SevenNet-l3i5 (machine-learned potential) predicts that Pt3Cu2Zn3 intermetallic (Immm, orthorhombic) (remark: without LO-TO splitting) has a highest phonon wavenumber at q = 0 (without LO–TO splitting) of 220 cm-1.
hybrid DFT (HSE06) predicts that ScHf2NbO8 (scandium hafnium niobium oxide) (I-4m2, tetragonal) has an average volume per atom of 12.8 Å^3/atom.